{"formula": "cubic Au", "sg": "Fm-3m", "case": "C_i migration, at the highest-energy saddle point for 3D diffusion, C coordinated by 3 Au", "xc": "r2SCAN meta-GGA", "shortest carbon-gold distance [Å]": 2.03, "d(C–nearest ideal Au site) [Å]": 1.73, "carbon hopping distance [Å]": 1.78}